First-principles data

PBEsol ΔSCF on r2SCAN+rVV10 geometries predicts that an F atom (in BF2; bonded to B; one of 2 alike) of reacted BF3 (split into BF2 (on O) and F (on Si)) on amorphous SiO2 with a surface OH density of 4.1 nm⁻² (at a coverage of 0.69/nm²) (remark: not checked against measurements; one small patch, and a learned potential made the glass; the surface is metastable, as it has a lower form; other products may be lower) has a ΔBE(F 1s) vs. F bonded to B in BF3(g) of -1.73 eV.
r2SCAN ΔSCF on r2SCAN+rVV10 geometries gives an F atom (bonded to Ta; accepting an H bond from O; one of 5 alike) of intact adsorbed TaF5 on hydroxylated α-Al2O3(0001), with 15.3 bridging OH per nm² (coverage 0.73 per nm²) (remark: not checked against measurements; a bond of the surface opens) a F 1s core-level shift relative to F bonded to Ta in gas-phase TaF5 (heavy-atom neighbor at 1.84 Å) of -3.24 eV, an initial-state part of the F 1s shift (relative to F bonded to Ta in gaseous TaF5, 1.84 Å from its heavy neighbour) of -2.16 eV and a final-state (screening) part of the F 1s shift (relative to F bonded to Ta in gaseous TaF5, 1.84 Å from its heavy neighbour) of -1.08 eV.
r2SCAN ΔSCF on r2SCAN+rVV10 geometries gives an F atom (in F5Mo; bonded to Mo, and to 2 Hf of the surface) of the adsorbed product of the step MoF6 → MoF5* + F* on bare (-111) surface of monoclinic HfO2 (at a coverage of 0.76/nm²) (remark: not checked against measurements; the product may have lower forms) a ΔBE(F 1s) vs. F bonded to Mo in MoF6(g) of -2.94 eV, an initial-state term of ΔEB(F 1s) relative to F attached to Mo in MoF6 gas of -1.81 eV and a final-state relaxation contribution to the F 1s chemical shift from fluorine bonded to molybdenum in the free MoF6 molecule of -1.13 eV.
HSE06 ΔSCF on r2SCAN+rVV10 geometries predicts that an F atom (bonded to Ta; F-Ta 1.84 Å) of intact adsorbed TaF5 on H–Si(100)(2×1) with one Si–H bond per dimer atom (at a coverage of 0.85/nm²) (remark: not checked against measurements) has a F 1s core-level shift relative to F bonded to Ta in gas-phase TaF5 (heavy-atom neighbor at 1.84 Å) of -2.00 eV.
PBEsol ΔSCF on r2SCAN+rVV10 geometries predicts that an F atom (bonded to Ta, and to Ru of the surface) of intact adsorbed TaF5 on (0001) face of ruthenium with 25% of its hcp hollows filled by oxygen in a 2×2 superstructure (at a coverage of 0.99/nm²) (remark: not checked against measurements) has a F 1s BE shift (adsorbate-free surface's work function added, ref. Ta-bound F in TaF5 gas, 1.88 Å from its non-H neighbor) of -2.74 eV.